DFT results

Ca2Hf5O12 (P1); DFT (PBE); ρ$_{calc}$ 7.98 g/cc; decomposition energy (negative if stable) 22 meV atom⁻¹; cohesive energy 7.24 eV/atom
FeLaCs$_{8}$ (#164); r2SCAN meta-GGA; ρ$_{calc}$ 2.43 g/cc; decomposition energy (negative if stable) 156 meV atom⁻¹; cohesive energy 1.25 eV/atom; DOS at the Fermi level 1.04 per eV per atom
Co$_{2}$RbF$_{6}$ (#216); r2SCAN+U; ρ$_{calc}$ 4.16 g/cc
Bi$_{2}$CdSr (#139); r2SCAN meta-GGA; ρ$_{calc}$ 8.07 g/cc; decomposition energy (negative if stable) -4 meV atom⁻¹; cohesive energy 2.44 eV/atom; DOS at the Fermi level 0.21 per eV per atom [observed: density 8.35 g/cm³ (SrZnBi2 type, single crystal, X-ray density, X-ray diffraction)]